Simulation summary

Q: What does PET-OMat-S (machine-learned potential) give for V5Al [#12]?
A: The bulk elastic modulus is 158 GPa.

Task: estimate the mTASK result for Mg2Y2O5 [#194] (fixed Mg2Sc2O5 cell).
Answer: CBM effective mass 0.55 m0